Calculated properties

Task: estimate the HSE06 ΔSCF on r2SCAN+rVV10 geometries result for an I atom (bonded to Si of the surface) of reacted TiI4 (split into ClI3Ti (with Cl from the slab, with no bond to the surface) and I (on Si)) on Si(100)-(2×1) with two Cl atoms per dimer, one at each end (coverage 0.85 per nm²) (remark: not checked against measurements; other products may be lower).
Answer: core-level I 3d5/2 binding-energy shift (relative to I bonded to Ti in gaseous titanium tetraiodide) -1.17 eV

Task: estimate the r2SCAN ΔSCF on r2SCAN+rVV10 geometries result for an I atom (bonded to Hf, and to Ti of the surface; one of 3 alike) of intact adsorbed HfI4 on hydroxylated anatase TiO2(001), with 4.7 terminal OH per nm² (coverage 0.78 per nm²) (remark: not checked against measurements; the real surface's full reconstruction is left out).
Answer: I 3d5/2 XPS chemical shift referenced to the I atom bonded to Hf in the free HfI₄ molecule -1.57 eV, I 3d5/2 CLS in the initial-state approximation, relative to I bonded to Hf in isolated HfI₄ molecules -0.29 eV and screening contribution to the I 3d5/2 binding energy shift with respect to I bound to Hf in gaseous HfI₄ -1.28 eV